Calculated properties

rev-vdW-DF2 gives bond scission in HCN* yielding CH* + N* on Si-terminated NbSi₂(10-12) after adsorption of an additional 3.9 Si atoms nm⁻² (1.53 nm² of surface per periodic cell) (remark: the search may have missed a lower arrangement of the layer) a carbon-nitrogen distance in the activated complex (bond being broken) of 2.24 angstrom, a ν‡ (magnitude of the imaginary frequency, fixed slab) of 323 cm-1, a net Bader charge of the adsorbate at the transition state of -3.17 e and a zero-point energy contribution to the forward activation barrier of -0.08 eV.

DFT (PBEsol) gives tetragonal (P42/nmc) Hf0.5Zr0.5O2 with Sr on 6.25% of the cation sites and Nb on 12.5% of the cation sites (stress-free, one quasi-random Hf13Zr13Nb4Sr2O64 cell) (remark: the same calculation in r2SCAN+rVV10 missed its lab check; the tetragonal cell is distorted, and is tetragonal only on average) a mean static dielectric constant at fixed strain of 35.2, a minimum principal value of the static relative permittivity tensor at fixed strain of 20.2, a second-largest principal static permittivity at constant strain of 38.2 and a maximum principal value of the clamped static dielectric tensor (constant strain) of 47.3.

HSE06 hybrid DFT gives interstitial W in Si2CN4 (Aea2) (remark: a lower state may be missing; spin-orbit coupling matters here, and is left out; less sure for a partly filled d or f shell; the host's gap may be too narrow; this method missed its lab check) a charge-state transition level (+2/+1) referenced to the VBM of 1.07 eV, a charge-state transition level (+2/+1) under the CBM of 4.72 eV, a charge-state transition level (+1/0) referenced to the VBM of 1.96 eV, a charge-state transition level (+1/0) under the CBM of 3.82 eV, a charge-state transition level (0/-1) referenced to the VBM of 4.09 eV and a charge-state transition level (0/-1) under the CBM of 1.69 eV.

transition-state theory on r2SCAN+rVV10 gives the reaction O-H* + GeH4 → O-GeH3* + H2 (first ligand exchange) on hydroxylated α-Al₂O₃(0001) surface bearing 15.3 bridging OH per nm² (calculated in a cell of 1.37 square nanometers) (remark: this method missed its lab check on barriers) a log10 of the pseudo-first-order rate constant (s⁻¹) for reaction of a free site with the gas at 1 Torr and 100 °C of -21.8, a log10 of the pseudo-first-order rate constant (s⁻¹) for reaction of a free site with the gas at 1 Torr and 200 °C of -16.8, a log10 of the pseudo-first-order rate constant (s⁻¹) for reaction of a free site with the gas at 1 Torr and 300 °C of -13.5, a log10 of the pseudo-first-order rate constant (s⁻¹) for reaction of a free site with the gas at 1 Torr and 400 °C of -11.2, a log_10 k(100 °C) for barrier crossing by the adsorbed reactant (k in s⁻¹) of -15.8 and a log_10 k(200 °C) for barrier crossing by the adsorbed reactant (k in s⁻¹) of -10.2.

r2SCAN+rVV10 predicts that titanium-doped HfO₂, antipolar orthorhombic phase (Pbca), dopant concentration 12.5% of cation sites (εxx = εyy = 0% referred to the polar phase's (111) plane, this phase's own lowest-energy orientation, one SQS realization, Hf₂₈Ti₄O₆₄) has a V per cation of 32.34 Å³ and an average biaxial film stress σf (compressive negative) of 1.2 GPa.

HISS predicts that a near-interface oxygen vacancy in the HfO₂/In-terminated InP(001) stack (0.3 Å into the amorphous HfO2 from interface 1, the upper cation-terminated (001) face of InP against HfO2, at a site bonded to 1 Hf + 2 In, Fermi level at the VBM of InP, against O2 molecules) (remark: one site in one model; includes a wider rearrangement of the stack; not checked against measurements) has a formation energy of the +1 charge state of 1.07 eV and a formation energy of the 0 charge state of 2.01 eV.

HSE06 + transition-state theory with a kT/h prefactor predicts that an N vacancy near the SiO₂/Al₀.₂₅Ga₀.₇₅N interface, polar faces of Al₀.₂₅Ga₀.₇₅N (5.9 Å into the Al0.25Ga0.75N from interface 2, the N face, (000-1), of Al0.25Ga0.75N against SiO2, total charge +2, reaction: H in the N vacancy → the vacancy + H on a nearby anion) (remark: one path at one site in one model; not checked against measurements) has a common logarithm of the forward rate coefficient in s⁻¹, with zero-point correction, at 125 °C of -17.3 and a common logarithm of the forward rate coefficient in s⁻¹, with zero-point correction, at 400 °C of -4.7.

DFT (PBEsol) gives Mg-substituted polar orthorhombic HfO₂ with Mg on 6.25% of cation sites and 3.12% of the O sites vacant to compensate it (one Hf₃₀Mg₂O₆₂ quasi-random supercell as a single-domain (001) film, equibiaxial strain of -2%, Voigt axes set with 1 on the long axis and 3 on the polarization vector counted from the fluorite structure) (remark: not checked against measurements) a piezoelectric tensor element e33 of -0.10 C/m2, a piezoelectric tensor element e31 of 0.26 C/m2, a piezoelectric tensor element e32 of -1.13 C/m2, a piezoelectric tensor element e15 of 0.32 C/m2 and a piezoelectric tensor element e24 of 1.01 C/m2.

LAK on r2SCAN geometries predicts that a Zn atom (neighbours O at 1.95, 2.00 and 2.00 Å; H at 1.68 Å; nearest metal In at 3.03 Å; 1.68 Å from the defect) at an O vacancy holding two H (charge 0; as two H on metals; the missing O was bonded to 2 In and 2 Zn; nearest metals Zn at 1.8 Å, In at 2.2 Å, In at 2.4 Å, Zn at 2.6 Å and Ga at 3.3 Å) in a-In–Ga–Zn–O with cation ratio In:Ga:Zn = 1:1:2 (remark: such values missed their lab check; a learned potential made the glass) has a ⁶⁷Zn quadrupolar coupling constant C_Q of 20.8 MHz and an EFG tensor asymmetry of 0.56.

r2SCAN-D4//ωB97X-D3(BJ) gives the gas-phase ligand exchange Rh(C2H4)2(acac) + SiH3N(CH3)2 → Rh(N(CH3)2)(C2H4)2 + SiH3OC(CH3)(CHC(CH3)(O)) (acac: acetylacetonate) (remark: not checked against measurements) an enthalpy change at 298 K from the separated reactants to the singlet activated complex of step 1 of 2 of 55.2 kJ/mol.

CCSD(T)//ωB97X-D3(BJ) gives the reaction of In(OH)₂Cl with H₂O to form In(OH)₃ and HCl in the gas phase a ΔH of reaction at 298 K of 80.6 kJ/mol.

transition-state theory on HSE06-D3(BJ)//r2SCAN+rVV10 with a ωB97M-V cluster correction gives the etch step (*O)2SiF2 + HF(g) + HF(g) → (*O)SiF3 + *OH + HF(g) (HF breaking the Si-O back bond, with a second HF as the proton's relay; once the site has reacted with 1 HF) on α-cristobalite SiO₂(101) with 4.9 × 10¹⁴ NH₂ cm⁻² (computational cell spanning 1.63 nm² in the surface plane) (remark: r2SCAN+rVV10 missed its lab check on barriers; a higher saddle may lie on the way; the surface is metastable, as it has a lower form) a log10 of the forward rate constant (s⁻¹) at 25 °C, starting from the adsorbed reactant of -12.3, a log10 of the forward rate constant (s⁻¹) at 250 °C, starting from the adsorbed reactant of -1.9 and a log10 of the forward rate constant (s⁻¹) at 600 °C, starting from the adsorbed reactant of 3.7.